Computed values

* InGa₂N₃ (space group P6₃mc): PET-MAD-S 1.6 (machine-learned potential) volume 12.7 Å³ per atom
* RuBiFe₂O₆ (space group R3): PET-OMat-S (machine-learned potential) volume 12.0 Å³ per atom
* Pb₂Si₃C₃Sn₂ (space group R3m): LDA volume 18.3 Å³ per atom
* Pb₇SeTe₆ (space group C2/m), +0.8% (001) biaxial strain: PET-OMat-S (machine-learned potential) volume 34.9 Å³ per atom
* CaHfSb₂S₂ (space group P4mm): r²SCAN volume 23.2 Å³ per atom
* Ge₂Si₃ (space group Imm2), +1% uniaxial strain parallel to [001]: PET-OMat-S (machine-learned potential) volume 21.7 Å³ per atom
* CdPbSi (space group P63/mmc): r²SCAN volume 23.6 Å³ per atom
* NbMo₃S₈ (space group Pmm2), +2.4% (010) biaxial strain: GFN1-xTB (tight binding) (remark: doubtful: it relaxed to a cell whose proportions differ from the given one's by over 8%) volume 18.0 Å³ per atom